Computed values

F/Cu(111), most favorable site, 2.0 F atoms nm⁻² by rev-vdW-DF2 (remark: this method missed its lab check on pure metals) → adsorption energy (F taken from gaseous HF minus ½ H2, negative if exothermic) -0.29 eV
aqueous cleavage of the Sn-O bond of Sn(OH)3-OSn(OH)2CH3 (a cluster model of a tin-oxo resist) by acid hydrolysis with H3O⁺, extra explicit H2O: 3, etchant: 1 mol/L, reaction type: hydrolysis by ωB97M-V/C-PCM//B3LYP-D4 (remark: this method missed its lab check; the metal has fewer neighbors than in many solids, so may react far more easily than its film; the metal may hold too few waters; ωB97M-V's barriers on metals are below measured ones; forms with a further bridge, which can be much lower, were left out) → largest free energy barrier at 25 °C measured from the reactants or any preceding minimum 60.3 kJ/mol, log10 k (Eyring, per bond, k in s⁻¹, 25 °C, 1 M etchant) 2.2
InGaZnO4 quenched into the amorphous state at 270 K ps⁻¹, O atom (bonded to 2 Ga and 2 Zn; 3.41 Å from the defect) at interstitial H (charge +1; as a hydroxyl; nearest metals Ga at 2.5 Å, Zn at 2.5 Å, Ga at 2.7 Å, Ga at 3.4 Å and In at 3.4 Å) by r2SCAN meta-GGA (remark: not checked against measurements; a learned potential made the glass; without the cell's charged background, about 0.2 eV higher per unit of positive charge; with the core hole its sign may differ) → O 1s binding energy shift in the initial-state approximation, relative to the O mean in the pristine film 0.94 eV, initial-state O 1s core-level binding energy shift relative to the same atom in the defect-free structure 0.12 eV
methylated a-SiO2 (SiOCH model) with 2.8 Si-CH3 and 1.4 OH per nm², reaction O-H* + CoCp2 → O-Co(C5H5)* + CpH (CoCp2 = bis(cyclopentadienyl)cobalt) at a full inhibitor layer of bis(dimethylamino)dimethylsilane (bound by SiMe2(NMe2)2 + H* → SiC4H12N* + C2H7N; 0.7 per nm²), 1.45 nm² periodic slab model by HSE06-D3(BJ)//r²SCAN+rVV10 (remark: not checked against measurements; one patch of a glass that a learned potential made; the slab may have a lower form) → reaction energy with the products still adsorbed, referenced to the separated reactants 0.29 eV
the gas-phase ion-pair formation e⁻ + Sn(OAc)2 → Sn(OAc)⁺ + OAc⁻ + e⁻ by B2GP-PLYP-D3(BJ)//ωB97X-D3(BJ) (remark: not checked against measurements) → thermodynamic threshold energy at 0 K 7.57 eV
the gas-phase reaction HfI4 + cyclo[NHSiH2NHSiH2] → Hf(cyclo[NSiH2NHSiH2])I3 + HI, second reactant: a molecular model of a silazane ring of two Si; surface modeled: silicon nitride by ωB97X-D3(BJ) → Hf–I interatomic distance for the bond that reacts in the first reactant 2.64 Å, Hf-I Mayer BO (reacting bond, reactant 1) 1.26, Hirshfeld atomic charge on hafnium in reactant 1 0.39 e
clean anatase TiO2(101) surface, ordered monolayer of the alcohol C12H26O (R-OH → RO* + H*, R = dodecyl, H* on a surface anion), Γ = 2.58 molecules nm⁻², 1/cell by BEEF-vdW on rev-vdW-DF2 geometries (remark: this kind of calculation missed its lab check; such changes were mostly too negative; protons moved, so the layer isn't quite the equation's product) → ΔΦ (vacuum level shift, no band bending) -1.36 eV
C6H6 adsorbate on Ir(111) by detailed balance with unit sticking on rev-vdW-DF2 (remark: this method missed its lab check on binding energies) → log10 k_des (s⁻¹) at 200 °C -6.0, log10 k_des (s⁻¹) at 300 °C -1.8, log10 k_des (s⁻¹) at 400 °C 1.1
reaction of gaseous MoCl5 with 13/4 SiH3CH3(g) to give solid MoSi2, 5/4 SiCl4(g), 13/4 H2(g) and 13/4 CH4(g) by rev-vdW-DF2 (remark: this method missed its lab check, putting depositions too far uphill) → ΔE_elec of reaction -5.88 eV, free energy of reaction, ΔG_r, at 200 °C and a partial pressure of 1 bar for each gas -7.23 eV, free energy of reaction, ΔG_r, at 300 °C and a partial pressure of 1 bar for each gas -7.51 eV, free energy of reaction, ΔG_r, at 400 °C and a partial pressure of 1 bar for each gas -7.80 eV
gas-phase reaction Te(OEt)2 + NH3 → Te(NH2)(OEt) + EtOH by PBE0-D3(BJ) (remark: not checked against measurements; the barrier from the reactants' complex may be much higher) → single-step enthalpy barrier at 298 K from separated reactants 63.8 kJ/mol, Eyring activation entropy of one step at 298 K and 1 bar, with separated reactants as reference -150 J/(mol K)
tetragonal HfO2:Sn (P42/nmc, Sn at 12.5% of cations), zero external stress, random alloy modelled by one Hf28Sn4O64 SQS by HSE06 on r²SCAN+rVV10 geometries (remark: the same calculation in r2SCAN+rVV10 missed its lab check; the tetragonal cell is distorted, and is tetragonal only on average) → total energy difference with respect to the polar Pca2_1 polymorph 49.8 meV per formula unit
gallium nitride (GaN) (P63mc), hexagonal wurtzite, tensile loading parallel to [2-1-13], cell otherwise free to deform by r2SCAN meta-GGA (remark: on a k-mesh that may miss the band edges) → theoretical band gap at 0% tensile strain 2.31 eV, theoretical band gap at 1% tensile strain 2.24 eV, theoretical band gap at 2.5% tensile strain 2.13 eV, theoretical band gap at 5% tensile strain 1.94 eV, theoretical band gap at 7.5% tensile strain 1.73 eV, theoretical band gap at 10% tensile strain 1.52 eV
clean MgO(100) surface, surface Mg atom (bonded to 5 O, and to N of the adsorbate; level with the adsorbate-free surface's top heavy atom) beside reacted trisilylamine (rearranged), at a coverage of 0.71/nm² by HSE06 ΔSCF on r²SCAN+rVV10 geometries (remark: its lab check passed, but had no case like this; its calibration, in a metal, may not carry over; other products may be lower) → magnesium 2p3/2 ionisation energy referred to the adsorbate-free surface's vacuum level after calibration against a single measured line 53.49 eV
ordered Hf0.5Zr0.5O2 (Pc), Fe-on-Hf substitution (Fe_Hf), polar orthorhombic phase, Hf and Zr in alternate (001) planes, charge 0, spin 3, about C1 symmetry, nucleus: Hf with 7 O at 2.02 to 2.31 Å, 4.0 Å from the atom with the most spin by DD-PBE0 on HSE06 geometries (remark: a lower, rearranged state exists) → site spin magnetisation (Voronoi-cell integration) -0.009 electrons
dissociation of adsorbed SiHF3 into adsorbed SiF3 and H on W(110) by harmonic transition-state theory on r²SCAN+rVV10//rev-vdW-DF2 (remark: the same calculation in rev-vdW-DF2 missed its lab check on barriers; it probably has a faster way to split; no saddle was found on the path) → log10 of the forward rate constant in s⁻¹ at 200 °C 12.0, log10 of the forward rate constant in s⁻¹ at 300 °C 12.3, log10 of the forward rate constant in s⁻¹ at 400 °C 12.4, log10 of the backward rate constant in site⁻¹ s⁻¹ at 300 °C and unit coverages -3.6, log10 of the reactive sticking coefficient at 300 °C -0.5
2-atom Ta cluster on the TiN(111) surface terminated with a monolayer of O substituting for the next N layer, without surface reaction by RPBE (remark: the same calculation in r2SCAN+rVV10 missed its lab check; rests on an intact structure that is metastable against reacting with the surface; its magnetic state differs between methods; an idealized termination) → energy of the heaped or upright form less the flat-lying form 0.81 eV
clean RuAl(110) surface, surface Ru atom (bonded to 6 Al and 4 Ru, and to 2 C and Ru of the adsorbate; 0.3 Å above the adsorbate-free surface's top heavy atom) beside reacted RuCp2 (split into C10H9Ru (on Al and Ru) and H (on Ru)), at a coverage of 1.00/nm² by PBEsol ΔSCF on r²SCAN+rVV10 geometries (remark: its lab check passed, but had no case like this; other products may be lower) → E_B(Ru 3d5/2) − E_B(substrate Ru 3d5/2) 0.44 eV
amorphous Si3N4 surface with 4.3 NH2 nm⁻² and 4.3 NH nm⁻², reaction N-H* + WCl5 → N-WCl4* + HCl, 1.16 nm² periodic slab model by r²SCAN+rVV10 (remark: not checked against measurements; its edge-sharing tetrahedra may be unusually reactive; one patch of a glass that a learned potential made; other bonds change too; the slab has a lower form) → reaction energy with the products still adsorbed, referenced to the separated reactants -2.06 eV, net reaction energy with reactants and products at infinite separation -1.94 eV, reaction energy for desorption of the gaseous product 0.11 eV
bare Pt(111), one impact of a neutral 14.3 eV Xe atom, incident at 45° from the normal, on a line that passes 0.97 Å from Pt at the top and 1.34 Å from Pt at the top, slab at 0 K, depths below the host's highest atom, negative above it by r²SCAN molecular dynamics (remark: one trajectory, not a mean) → ΔE_pot at 1.3 fs -0.07 eV, ΔE_pot at 16.5 fs -0.11 eV, ΔE_pot at 30.6 fs -0.13 eV, ΔE_pot at 44.7 fs -0.02 eV, ΔE_pot at 59 fs 0.59 eV, ΔE_pot at 73.8 fs 2.08 eV
surface reaction MoO2F_ads → MoO2_ads + F_ads on Mo(110) with 7.1 × 10¹⁴ cm⁻² of preadsorbed C, periodic surface cell of 1.12 square nanometres by optB88-vdW//rev-vdW-DF2 (remark: the same calculation in rev-vdW-DF2 missed its lab check on clean surfaces' barriers; the surface itself rearranges; the layer rearranges into a higher form than its reference, and a lower one may exist; the layer has a lower arrangement that the search missed; the barrier may be too high, as the path starts above the reactants' lowest state; the search may have missed a lower arrangement of the layer; may include a further rebuilding of the surface; DFT didn't follow the whole path) → E_a of the reverse step, with the products adsorbed apart as the reference 1.64 eV
HF2⁻-mediated Ge–O cleavage of GeF3-OSiH3, a cluster model of oxidized SiGe, in aqueous solution, associative pathway, 3 additional explicit waters, etchant concentration 1 mol/L by B3LYP-D4/C-PCM (remark: this method missed its lab check) → free energy difference at 25 °C between the two points that fix the ωB97M-V barrier (upper minus lower) 52.0 kJ/mol
clean Ru(0001), reaction [C2H5O]* + Ru(chd)(CO)3 → [C2H5O]Ru(chd)(CO)2* + CO (Ru(chd)(CO)3 = tricarbonyl(1,3-cyclohexadiene)ruthenium) at a full inhibitor layer of ethanol (bound by EtOH → C2H5O* + ½ H2; 5.7 per nm²), surface cell area 1.57 nm², p = 10 Pa by transition-state theory on r²SCAN+rVV10 (remark: not checked against measurements; from a constrained structure, not a true saddle; the top may be a constrained point on the way into the layer; with estimated vibrations) → log₁₀ of the Arrhenius prefactor for the surface reaction starting from the adsorbed state, in s⁻¹, at 250 °C 10.6, base-10 logarithm of the unimolecular rate constant from the adsorbed state in s⁻¹ at 250 °C -9.5
gas-phase ion-pair formation e⁻ + GeMe2Et → GeMeEt⁺ + CH3⁻ + e⁻ by CCSD(T)//ωB97X-D3(BJ) (remark: not checked against measurements) → thermodynamic threshold energy at 0 K 9.82 eV
orthorhombic tantalum(V) nitride, W interstitial (W_i) by DD-RSH-CAM (remark: a lower state may be missing; spin-orbit coupling matters here, and is left out; less sure for a partly filled d or f shell; an unsure finite-size correction; this method missed its lab check) → (6+/4+) transition level above the valence band 1.20 eV, (6+/4+) transition level below the conduction band 1.10 eV
Au_6 cluster on hydroxylated α-Al2O3(0001) with 15.3 bridging OH groups per nm², without surface reaction by GGA-PBEsol (remark: the same calculation in r2SCAN+rVV10 missed its lab check; a larger cell may hold a lower, longer shape; the flat form isn't level) → energy of the heaped or upright form less the flat-lying form -0.20 eV
interfacial Si dangling bond (C₃ back-bonds) at nitrided SiO2 on polar 4H-SiC, 0.7 Å into the 4H-SiC from interface 1, the Si face, (0001), of 4H-SiC against nitrided SiO2, total charge 0, reaction: Si-H → bare Si + H in a nearby bond by HSE06 + transition-state theory with a kT/h prefactor (remark: one path at one site in one model; the bonds that change differ from those named; this method missed its lab check) → decadic logarithm of the forward rate constant in 1/s, corrected for zero-point energy, at 125 °C -42.5, decadic logarithm of the forward rate constant in 1/s, corrected for zero-point energy, at 400 °C -19.6, zero-point-corrected log10 of the reverse reaction rate in s⁻¹ at 125 °C 8.0, zero-point-corrected log10 of the reverse reaction rate in s⁻¹ at 400 °C 10.3
bare AlN(10-10), Cl atom (in ClH2Si; bonded to Si, and to Al of the surface) of reacted SiH2Cl2 (split into ClH2Si (on Al and N) and Cl (on Al)), coverage 1.08 per nm² by r²SCAN ΔSCF on r²SCAN+rVV10 geometries (remark: not checked against measurements; other products may be lower) → Cl 2p3/2 CLS vs. Si-bonded Cl in gas-phase SiH2Cl2 -1.43 eV, initial-state contribution to the Cl 2p3/2 core-level shift relative to Cl bonded to Si in gas-phase SiH2Cl2 0.20 eV, final-state component ΔE_final of the Cl 2p3/2 shift from Cl bonded to Si in SiH2Cl2 gas -1.63 eV
decomposition of CH2CH* into CH2* + CH* on the Si-terminated (021) facet of TiSi2 in the C49 structure (cell axes a < c < b) by rev-vdW-DF2 (remark: not checked against measurements) → reaction energy with each species adsorbed separately -0.27 eV
gas-phase reaction AsH2Et → AsH + C2H6 by ωB97M(2)//PBE0-D3(BJ) (remark: not checked against measurements) → reaction enthalpy at 298 K 127.7 kJ/mol
gaseous IrCp(CO)(OH2) by ωB97M-V//PBE0-D3(BJ) → ground-state spin multiplicity 1
wurtzite AlN with Be on 8.33% of the cation sites and Zr on 8.33% of the cation sites, stress-free, one quasi-random Al40Be4Zr4N48 cell, single domain by GGA-PBEsol (remark: not checked against measurements) → C11 340 GPa, C12 137 GPa, C13 119 GPa, C33 284 GPa, C44 100 GPa
dissociation of adsorbed RhCl(PF3)2 into adsorbed Rh(PF3)2 and Cl on Rh(211) by rev-vdW-DF2 (remark: it probably has a faster way to split) → transition-state Rh–Cl bond length for the bond being broken 3.02 Å, absolute value of the transition-state imaginary frequency, frozen slab 55 cm⁻¹, total net Bader charge of the adsorbed species in the TS geometry -0.48 e, zero-point vibrational energy correction to the forward reaction barrier 0.00 eV